Simulation summary

Crystal; Case; Method; Remark; Result
Zn-doped AlP (F-43m, 6.25% of Al sites substituted, 1.5×10²¹ cm⁻³); periodic dopants in charge state q = 0, undoped lattice parameters from r2SCAN, w/o SOC; TASK on r2SCAN geometries; not checked against measurements; Fermi level position below the valence band maximum of the undoped host at the same hole concentration with a jellium background 0.211 eV
Mg-doped GaP (F-43m, 6.25% of Ga sites substituted, 1.5×10²¹ cm⁻³); periodic dopants in charge state q = 0, undoped lattice parameters from r2SCAN, w/o SOC; r2SCAN; not checked against measurements; "penetration of the Fermi level into the valence band 0.292 eV; EC − EF 2.152 eV"
BAs (F-43m) with Cd on 3.12% of the B sites (1.1×10²¹ cm⁻³); periodic array of neutral dopants, at the undoped r2SCAN lattice, no spin-orbit coupling; r2SCAN; not checked against measurements; Fermi level position below the valence band maximum of the undoped host at the same hole concentration with a jellium background 0.390 eV
Ge-doped BAs (F-43m, 6.25% of As sites substituted, 2.3×10²¹ cm⁻³); periodic dopants in charge state q = 0, undoped lattice parameters from r2SCAN, w/o SOC; TASK on r2SCAN geometries; not checked against measurements; "energy of the VBM above the Fermi level for the undoped host at the same hole concentration, assuming rigid bands 0.669 eV; g(EF) of the undoped host in the rigid-band model at equal hole concentration 5.8e+21 per eV per cm³"
2H-MoSe2 (P63/mmc) with V on 4.17% of the Mo sites (6.7×10²⁰ cm⁻³); bulk layered crystal, periodic array of neutral dopants, at the undoped r2SCAN+rVV10 lattice, no spin-orbit coupling; LAK on r2SCAN+rVV10 geometries; "not checked against measurements; the sampled k-points may miss some valleys"; Fermi level position below the valence band maximum of the undoped host at the same hole concentration with a jellium background 0.293 eV
γ-InSe:P (R3m) with 6.25% of Se replaced by P (1.1 × 10^21 cm^-3); bulk layered, fixed cell of the undoped crystal (r2SCAN+rVV10), periodic neutral dopants, lower-half site (along z) with 3 In nearest neighbors, 3m site, SOC excluded; LAK on r2SCAN+rVV10 geometries; "not checked against measurements; another form is close in energy, and other methods may prefer it"; "energy of the VBM above the Fermi level for the undoped host at the same hole concentration, assuming rigid bands 0.462 eV; g(EF) of the undoped host in the rigid-band model at equal hole concentration 4.1e+21 per eV per cm³"
CdTe (F-43m) with Na on 1.56% of the Cd sites (2.3×10²⁰ cm⁻³); periodic array of neutral dopants, at the undoped r2SCAN+rVV10 lattice, no spin-orbit coupling; LAK on r2SCAN geometries; not checked against measurements; "energy of the VBM above the Fermi level for the undoped host at the same hole concentration, assuming rigid bands 0.080 eV; g(EF) of the undoped host in the rigid-band model at equal hole concentration 4.3e+21 per eV per cm³"
heavily beryllium-doped InAlP2 (P-4m2) with 12.5% indium-site substitution (1.4×10²¹ cm⁻³); non-SOC calculation, ordered alloy host at its undoped r2SCAN lattice constants, periodic neutral impurity array; TASK on r2SCAN geometries; not checked against measurements; Fermi level position below the valence band maximum of the undoped host at the same hole concentration with a jellium background 0.303 eV